formula	space group	case	method	remark	B_0 [GPa]
Mg2Ir3Ga	R-3m	-	DFT (PBEsol)	-	178
Ag5Au3	P2/m, #10	-	r2SCAN meta-GGA	-	120
PdB	I4_1/amd, #141	-	r2SCAN meta-GGA	doubtful: the cell is unstable against strain in DFT	192
SrMg2Ag2	I4/mmm, #139	lattice parameters set to SrMg2Zn2 values	HSE06 hybrid DFT	-	44
Sc2Ge2O7 (scandium digermanate)	C2/m, #12	under 9 GPa pressure	r2SCAN meta-GGA	-	173
NbAlN	P4/nmm, #129	-	MACE-MPA-0 (machine-learned potential)	doubtful: the cell is unstable against strain in DFT	208
ordered In0.75Ga0.25Te	Pmmm, #47	-	PET-OMAD-S (machine-learned potential)	-	47
CaMg5InGa	C2/c, #15	-	DFT (PBEsol)	doubtful: the k-mesh, or the interpolation on it, may be too coarse	38
CaCoAgSi2	I-4m2	-	HSE06 hybrid DFT	-	84
HgZn5Se4Te2	P31m, #157	-	SevenNet-l3i5 (machine-learned potential)	-	49
Co3Ga2In2	R-3m, #166	-	PET-OMat-S (machine-learned potential)	-	116
PdIr2Si2	P-3m1, #164	-	PET-OMat-S (machine-learned potential)	-	204
Zr2ZnAl	Pmmm, #47	-	DFT (PBEsol)	-	110
PtAg3Cu4	Pmm2, #25	-	PET-OMat-S (machine-learned potential)	-	127
BaZn2Si	P6_3/mmc, #194	-	DFT (PBEsol)	-	49
SrBiFeZrO6	R3	-	HSE06 hybrid DFT	not the ground state	123